DFT results

According to HSE06, a Pt-on-Ga substitution (PtGa) in gallium(III) nitride (GaN) (charge 0, spin 3/2, about C3v symmetry, nucleus: Ga with 4 N at 1.94 to 1.95 Å, 6.38 Å from the atom with the most spin, mean of 6 alike) has a nuclear quadrupole coupling constant (NQCC) of gallium-69 of 2.76 MHz, a ηQ of 0.24, a Voronoi spin population of the atom of 0.001 electrons and a p contribution to the site's PAW-sphere spin magnetisation of 0.001 electrons.

At the PBEsol on HSE06 geometries level, F in an interstitial position (F_i) in IGZO (InGaZnO4) (space group #10) (Ga and Zn ordered in rows, charge 0, spin 1/2, about Cs symmetry, nucleus: Ga with 5 O at 1.90 to 2.00 Å, 2.0 Å from the atom with the most spin) shows a nuclear quadrupole coupling constant (NQCC) of gallium-69 of 10.8 MHz and a Voronoi spin population of the atom of -0.007 electrons.

According to HSE06, a Zn-on-Ga substitution (ZnGa) in β-gallia (space group #12) (charge 0, spin 1/2, on the Ga site with 4 O at a mean 1.84 Å, about Cs symmetry, nucleus: Ga with 6 O at 1.94 to 2.09 Å, 3.71 Å from the atom with the most spin) has a nuclear quadrupole coupling constant (NQCC) of gallium-69 of 13.6 MHz, a ηQ of 0.77 and a Voronoi spin population of the atom of 0.000 electrons.